Within RPBE//rev-vdW-DF2, the reaction 3 Mo(N(CH3)2)4(g) + SiCl4(g) → Mo3Si(s) + 12 CH3NCH2(g) + 4 H2(g) + 4 HCl(g) (remark: this method missed its lab check, putting depositions too far uphill) is found to have an electronic reaction energy of 8.53 eV, a reaction free energy with each gas at 1 bar (200 °C) of -4.79 eV, a reaction free energy with each gas at 1 bar (300 °C) of -7.14 eV and a reaction free energy with each gas at 1 bar (400 °C) of -9.51 eV.
Within optB88-vdW//rev-vdW-DF2, the reaction MoCp(CO)2(NO)(g) + 3/2 O2(g) → Mo(s) + HCN(g) + 6 CO(g) + 2 H2(g) (remark: this method missed its lab check, putting depositions too far uphill) is found to have an electronic reaction energy of 0.31 eV, a reaction free energy with each gas at 1 bar (200 °C) of -5.01 eV, a reaction free energy with each gas at 1 bar (300 °C) of -5.96 eV and a reaction free energy with each gas at 1 bar (400 °C) of -6.91 eV.
Within r²SCAN+rVV10//rev-vdW-DF2, the reaction Ru(EtCp)2(g) + 1/2 Si2H6(g) → RuSi(s) + 2 cyclo[C(CHCH3)CHCHCHCH](g) + 5/2 H2(g) (remark: this method missed its lab check, putting depositions too far uphill) is found to have an electronic reaction energy of 1.27 eV, a reaction free energy with each gas at 1 bar (200 °C) of -1.17 eV, a reaction free energy with each gas at 1 bar (300 °C) of -1.60 eV and a reaction free energy with each gas at 1 bar (400 °C) of -2.03 eV.
Within RPBE//rev-vdW-DF2, the reaction Rh(C2H4)2Cp(g) + 25/2 N2O(g) → Rh(s) + 2 C2H4(g) + 5 CO2(g) + 25/2 N2(g) + 5/2 H2O(g) (remark: this method missed its lab check, putting depositions too far uphill) is found to have an electronic reaction energy of -30.85 eV, a reaction free energy with each gas at 1 bar (200 °C) of -37.58 eV, a reaction free energy with each gas at 1 bar (300 °C) of -38.85 eV and a reaction free energy with each gas at 1 bar (400 °C) of -40.14 eV.
Within rev-vdW-DF2, Ir(CH2CHCH2)3(g) + 18 H2O(g) → Ir(s) + 9 CO2(g) + (51/2) H2(g) (remark: this method missed its lab check, putting depositions too far uphill) is found to have an electronic reaction energy of 7.09 eV, a reaction free energy with each gas at 1 bar (200 °C) of -5.28 eV, a reaction free energy with each gas at 1 bar (300 °C) of -6.92 eV and a reaction free energy with each gas at 1 bar (400 °C) of -8.64 eV.
the reaction Ru(EtCp)2(g) + 14 (CH3)2NNH2(g) → Ru(s) + 14 CH3NCH2(g) + 14 HCN(g) + 23 H2(g) was studied in rev-vdW-DF2 (remark: this method missed its lab check, putting depositions too far uphill), where its electronic reaction energy equals 26.84 eV, its reaction free energy with each gas at 1 bar (200 °C) equals -5.07 eV, its reaction free energy with each gas at 1 bar (300 °C) equals -10.31 eV and its reaction free energy with each gas at 1 bar (400 °C) equals -15.62 eV.
Within r²SCAN+rVV10//rev-vdW-DF2, the reaction Ni(iPr-dad)2(g) + Al(CH3)3(g) → NiAl(s) + 5 CH3CCH(g) + 4 HCN(g) + 17/2 H2(g) (iPr-dad: 1,4-diisopropyl-1,4-diazabutadiene) (remark: this method missed its lab check, putting depositions too far uphill) is found to have an electronic reaction energy of 19.49 eV, a reaction free energy with each gas at 1 bar (200 °C) of 6.19 eV, a reaction free energy with each gas at 1 bar (300 °C) of 3.92 eV and a reaction free energy with each gas at 1 bar (400 °C) of 1.64 eV.
the reaction 3 Ir(acac)3(g) + 5/2 Si2H6(g) → Ir3Si5(s) + 9/2 CH3CHCH2(g) + 9 CH2CO(g) + 9/2 C2H4(g) + 9/2 CO2(g) + 15/2 H2(g) (acac: acetylacetonate) was studied in RPBE//rev-vdW-DF2 (remark: this method missed its lab check, putting depositions too far uphill), where its electronic reaction energy equals 3.45 eV, its reaction free energy with each gas at 1 bar (200 °C) equals -16.62 eV, its reaction free energy with each gas at 1 bar (300 °C) equals -20.35 eV and its reaction free energy with each gas at 1 bar (400 °C) equals -24.06 eV.
Within rev-vdW-DF2, the reaction Al3Sc(s) + AlCl3(g) → ScCl3(s) + 4 Al(s) (remark: this method missed its lab check, putting depositions too far uphill) is found to have an electronic reaction energy of -1.77 eV, a reaction free energy with each gas at 1 bar (200 °C) of -0.94 eV, a reaction free energy with each gas at 1 bar (300 °C) of -0.78 eV and a reaction free energy with each gas at 1 bar (400 °C) of -0.62 eV.
Within RPBE//rev-vdW-DF2, the reaction Al(N(CH3)2)3(g) + IrF6(g) + 3/2 H2(g) → IrAl(s) + 3 CH3NCH2(g) + 6 HF(g) (remark: this method missed its lab check, putting depositions too far uphill) is found to have an electronic reaction energy of -4.30 eV, a reaction free energy with each gas at 1 bar (200 °C) of -8.52 eV, a reaction free energy with each gas at 1 bar (300 °C) of -9.36 eV and a reaction free energy with each gas at 1 bar (400 °C) of -10.20 eV.
the gas-to-solid reaction forming one TiSi2(s) from TiBr4(g) and 6 SiH4(g), with 4 SiH3Br(g) and 6 H2(g) as by-products was studied in optB88-vdW//rev-vdW-DF2 (remark: this method missed its lab check, putting depositions too far uphill), where its electronic reaction energy equals 0.43 eV, its reaction free energy with each gas at 1 bar (200 °C) equals -1.27 eV, its reaction free energy with each gas at 1 bar (300 °C) equals -1.59 eV and its reaction free energy with each gas at 1 bar (400 °C) equals -1.93 eV.
Within optB88-vdW//rev-vdW-DF2, the reaction 2 Ni(CO)4(g) + SiH4(g) → Ni2Si(s) + 8 CO(g) + 2 H2(g) (remark: this method missed its lab check, putting depositions too far uphill) is found to have an electronic reaction energy of 3.92 eV, a reaction free energy with each gas at 1 bar (200 °C) of -0.92 eV, a reaction free energy with each gas at 1 bar (300 °C) of -1.84 eV and a reaction free energy with each gas at 1 bar (400 °C) of -2.75 eV.
the reaction Ta(N(CH3)2)5(g) + 2 SiH4(g) → TaSi2(s) + 5 CH3NCH2(g) + 13/2 H2(g) was studied in RPBE//rev-vdW-DF2 (remark: this method missed its lab check, putting depositions too far uphill), where its electronic reaction energy equals 3.81 eV, its reaction free energy with each gas at 1 bar (200 °C) equals -2.87 eV, its reaction free energy with each gas at 1 bar (300 °C) equals -4.05 eV and its reaction free energy with each gas at 1 bar (400 °C) equals -5.25 eV.
Within r²SCAN+rVV10//rev-vdW-DF2, the reaction 7 AlH3(N(CH3)3)(g) + TiI4(g) → Al3Ti(s) + 4 AlH2I(g) + 7 N(CH3)3(g) + 13/2 H2(g) (remark: this method missed its lab check, putting depositions too far uphill) is found to have an electronic reaction energy of 3.28 eV, a reaction free energy with each gas at 1 bar (200 °C) of -3.27 eV, a reaction free energy with each gas at 1 bar (300 °C) of -4.50 eV and a reaction free energy with each gas at 1 bar (400 °C) of -5.74 eV.
the reaction 1/5 Mo3Si(s) + MoBr4(g) → 8/5 MoBr2(s) + 1/5 SiBr4(g) was studied in r²SCAN+rVV10//rev-vdW-DF2 (remark: this method missed its lab check, putting depositions too far uphill), where its electronic reaction energy equals -2.16 eV, its reaction free energy with each gas at 1 bar (200 °C) equals -1.15 eV, its reaction free energy with each gas at 1 bar (300 °C) equals -0.96 eV and its reaction free energy with each gas at 1 bar (400 °C) equals -0.76 eV.
Within rev-vdW-DF2, the reaction 9 CoSi2(s) + Co(tmeda)Cl2(g) → 1/2 Si3N4(s) + 10 CoSi(s) + 6 SiC(s) + 1/2 SiCl4(g) + 8 H2(g) (tmeda: tetramethylethylenediamine) (remark: this method missed its lab check, putting depositions too far uphill) is found to have an electronic reaction energy of -5.91 eV, a reaction free energy with each gas at 1 bar (200 °C) of -11.36 eV, a reaction free energy with each gas at 1 bar (300 °C) of -12.13 eV and a reaction free energy with each gas at 1 bar (400 °C) of -12.90 eV.
Within RPBE//rev-vdW-DF2, the reaction 1/2 [Cu(Me-amd)]2(g) + 3 Al(CH3)3(g) → CuAl2(s) + Al(Me-amd)(CH3)2(g) + 7 CH3(g) (Me-amd: N,N'-dimethylacetamidinate) (remark: this method missed its lab check, putting depositions too far uphill) is found to have an electronic reaction energy of 9.45 eV, a reaction free energy with each gas at 1 bar (200 °C) of 6.00 eV, a reaction free energy with each gas at 1 bar (300 °C) of 5.40 eV and a reaction free energy with each gas at 1 bar (400 °C) of 4.81 eV.
the reaction 2 Ru(Me-amd)2(CO)2(g) + 3 SiH2I2(g) → Ru2Si3(s) + 4 CH3NCCH2(g) + 4 HCN(g) + 4 CO(g) + 9 H2(g) + 3 I2(g) (Me-amd: N,N'-dimethylacetamidinate) was studied in optB88-vdW//rev-vdW-DF2 (remark: this method missed its lab check, putting depositions too far uphill), where its electronic reaction energy equals 18.51 eV, its reaction free energy with each gas at 1 bar (200 °C) equals 3.77 eV, its reaction free energy with each gas at 1 bar (300 °C) equals 1.18 eV and its reaction free energy with each gas at 1 bar (400 °C) equals -1.41 eV.
the reaction Ni(PF3)4(g) + 1/2 Si2H6(g) → NiSi(s) + 4 PF3(g) + 3/2 H2(g) was studied in r²SCAN+rVV10//rev-vdW-DF2 (remark: this method missed its lab check, putting depositions too far uphill), where its electronic reaction energy equals 1.44 eV, its reaction free energy with each gas at 1 bar (200 °C) equals -1.57 eV, its reaction free energy with each gas at 1 bar (300 °C) equals -2.12 eV and its reaction free energy with each gas at 1 bar (400 °C) equals -2.67 eV.
Within rev-vdW-DF2, the reaction Ni(dmap)2(g) + 2 SiH3Cl(g) → NiSi2(s) + 2 CH3N(CH3)CH2C(CH3)O(g) + 3 H2(g) + 2 HCl(g) (dmap: 1-dimethylamino-2-propoxide) (remark: this method missed its lab check, putting depositions too far uphill) is found to have an electronic reaction energy of 1.10 eV, a reaction free energy with each gas at 1 bar (200 °C) of -2.20 eV, a reaction free energy with each gas at 1 bar (300 °C) of -2.80 eV and a reaction free energy with each gas at 1 bar (400 °C) of -3.40 eV.
the reaction Co(acac)2(g) + 2 SiH2Cl2(g) → CoSi2(s) + 3 C2H2(g) + 4 CO(g) + 4 H2(g) + 4 HCl(g) (acac: acetylacetonate) was studied in r²SCAN+rVV10//rev-vdW-DF2 (remark: this method missed its lab check, putting depositions too far uphill), where its electronic reaction energy equals 16.34 eV, its reaction free energy with each gas at 1 bar (200 °C) equals 6.74 eV, its reaction free energy with each gas at 1 bar (300 °C) equals 5.05 eV and its reaction free energy with each gas at 1 bar (400 °C) equals 3.34 eV.
TaCl5 (g) + 5 Al(CH3)3 (g) = Ta (s) + 5 Al(CH3)2Cl (g) + 5 CH3 (g) was studied in RPBE//rev-vdW-DF2 (remark: this method missed its lab check, putting depositions too far uphill), where its electronic reaction energy equals 6.33 eV, its reaction free energy with each gas at 1 bar (200 °C) equals 3.11 eV, its reaction free energy with each gas at 1 bar (300 °C) equals 2.53 eV and its reaction free energy with each gas at 1 bar (400 °C) equals 1.95 eV.
Within RPBE//rev-vdW-DF2, the reaction 13 Al(C2H5)3(g) + 3 TiF4(g) → Ti3Al(s) + 12 Al(C2H5)2F(g) + 15/2 C2H4(g) + 15/2 C2H6(g) (remark: this method missed its lab check, putting depositions too far uphill) is found to have an electronic reaction energy of -0.92 eV, a reaction free energy with each gas at 1 bar (200 °C) of -8.38 eV, a reaction free energy with each gas at 1 bar (300 °C) of -9.88 eV and a reaction free energy with each gas at 1 bar (400 °C) of -11.33 eV.
the reaction 2 Co(acac)3(g) + 9 Al(CH3)3(g) → Co2Al9(s) + 1/2 CH3CHCH2(g) + 27/2 C2H4(g) + 12 CO(g) + 33/2 CH4(g) (acac: acetylacetonate) was studied in optB88-vdW//rev-vdW-DF2 (remark: this method missed its lab check, putting depositions too far uphill), where its electronic reaction energy equals 13.35 eV, its reaction free energy with each gas at 1 bar (200 °C) equals -7.85 eV, its reaction free energy with each gas at 1 bar (300 °C) equals -11.92 eV and its reaction free energy with each gas at 1 bar (400 °C) equals -15.90 eV.